Simulation summary

We ran one-shot HSE06 on r2SCAN+rVV10 orbitals and geometries on a free-standing (-111) slab of monoclinic (P21/c) ZrO2 with 6 cation layers (2×1 cell, bare, 2 La_Zr + 1 V_O per 89 Å² cell, dopants in the second cation layer) (remark: not checked against measurements) and found that its ΔE_sol(La) (hex. La2O3 in, monoclinic ZrO2 out) is 0.744 eV per La.

When c-CeO2(111) (fluorite, Fm-3m, free-standing slab, 6 cation layers) (1×2 cell, bare, 2 La and 1 V_O per 102 Å² cell with La substituted for Ce, dopants in the outermost cation layer) is calculated with r2SCAN on r2SCAN+rVV10 geometries (remark: not checked against measurements), the solution energy (taking up hexagonal La2O3 and giving off fluorite CeO2) is -0.308 eV per La and the change in the vacuum level difference across the slab relative to the undoped slab (surface closer to the dopants minus surface farther away) is -0.19 eV.